| formula | symmetry | system | theory | defect formation energy with E_F halfway between the VBM and CBM [eV] |
|---|---|---|---|---|
| ScCuSrS3 | Cmcm | lanthanum dopant on a strontium site (La_Sr), under the most favorable growth conditions for the defect | r²SCAN with HSE06 band edges | 0.05 |